DFT results

aqueous [Ru(HO2)3(H2O)3], octahedral, doublet, ligand bound by 3 O, protonated at O ×3; ligand, in any protonation state: peroxide by ωB97M-V/SMD//B3LYP-D4 with no outer waters -> lowest Wiberg bond order from Ru to the ligand's O 0.55, highest Wiberg bond order from Ru to the ligand's O 0.67, lowest Ru–H2O bond order (Wiberg) 0.23, Ru–H₂O Wiberg bond order (highest value) 0.31